Calculated properties

LAK on r2SCAN geometries predicts that an O atom (bonded to 3 Ga; 3.88 Å from the defect) at an O vacancy (charge +2; the missing O was bonded to 1 In and 2 Zn; nearest metals In at 2.2 Å, Zn at 2.4 Å, Zn at 2.5 Å, Ga at 2.7 Å and Ga at 2.8 Å) in amorphous InGaZnO4 (remark: such values missed their lab check; a learned potential made the glass) has an oxygen-17 quadrupolar coupling C_Q of 4.91 MHz.